Calculated properties

Within DFT (r2SCAN), tetragonal hafnium titanium carbide (HfTi4C5) [I4/mmm, tetragonal] is found to have a shear modulus of 191 GPa and a Young's modulus of 458 GPa.
A-type yttrium(III) oxide was studied in DFT (r2SCAN), where its shear modulus equals 52 GPa and its Young's modulus equals 140 GPa. When Y2O3 (Ia-3) is measured, the shear modulus is 67 GPa. When Y2O3 (bixbyite, Ia-3) is measured, the Young's modulus is 175 GPa.